DFT results

Within transition-state theory on r2SCAN+rVV10, the reaction SiH2Cl2(g) → SiHCl2* + H* (dissociative adsorption) at the two atoms of one dimer (bare Si and bare Si) on clean Si(001)-(2×1) surface, ε_xx = ε_yy = −3.0% (2.22 nm² supercell) (remark: this method missed its lab check on barriers) is found to have a decadic logarithm of the rate per available site in 1/s, from the gas phase over the barrier, at 1 Torr and 400 °C of 2.3, a decadic logarithm of the rate per available site in 1/s, from the gas phase over the barrier, at 1 Torr and 600 °C of 2.1, a decadic logarithm of the rate per available site in 1/s, from the gas phase over the barrier, at 1 Torr and 800 °C of 2.0, a decadic logarithm of the rate per available site in 1/s, from the gas phase over the barrier, at 1 Torr and 1000 °C of 2.0, a log10 of the rate constant in s⁻¹ from the adsorbed state at 400 °C of 10.0 and a log10 of the rate constant in s⁻¹ from the adsorbed state at 600 °C of 10.4.